La2Cu2P3 [C2/m], (001) surface, ending in La over P by r2SCAN meta-GGA => specific surface energy 0.90 J m⁻²
hcp Gd [P63/mmc], (10-10) surface, ending in Gd over Gd by r2SCAN meta-GGA => specific surface energy 1.01 J m⁻²